compound & space group & case & method & migration barrier for O by vacancies in all three directions [eV] \\
\hline
La₃Fe₂CrO₉ & #24 & ion: O, by: vacancy, directions: 3 & r2SCAN+U (on a learned potential's structures, which DFT didn't relax again where its forces were small, with any size correction from that potential's own relaxations) & 0.69 \\